First-principles data

Q: What does optB86b-vdW on r²SCAN geometries give for solute Pd atoms in ScAl [No. 221] (element-rich limits at μi = μi(pure element) or where a vacancy formation energy reaches zero, other compounds neglected) (remark: the same calculation in r2SCAN missed its lab check; may not be converged with the cell's size; this route is in doubt)?
A: The equilibrium activation energy for diffusion by the Sc vacancy mechanism, relative to its most stable site (Sc-rich limit) is 3.70 eV and the Al-rich equilibrium activation enthalpy of diffusion via V_Sc, with its most stable site as the zero of energy is 1.65 eV.